compound	symmetry	case	theory	remark	result
wurtzite aluminum nitride	-	Si_N, charge state 0, total spin 1/2, approximate point group C1	r²SCAN on HSE06 geometries	-	integrated spin density summed over all Al sites 0.25 electrons; integrated spin density summed over all N sites 0.28 electrons; integrated spin density summed over all Si sites 0.46 electrons
α-alumina	-	(Si_Al + V_Al) complex, charge state +1, total spin 3/2, approximate point group C3	DD-PBE0 on HSE06 geometries	the ground state is unsure	integrated spin density summed over all Al sites -0.04 electrons; integrated spin density summed over all O sites 3.04 electrons; integrated spin density summed over all Si sites 0.00 electrons
diamond cubic silicon	#227	(Al_Si + Au_Si) complex, Q = -1, S = 1/2, point group ~Cs	PBEsol on HSE06 geometries	-	integrated spin density summed over all Al sites 0.02 electrons; integrated spin density summed over all Au sites 0.14 electrons; integrated spin density summed over all Si sites 0.84 electrons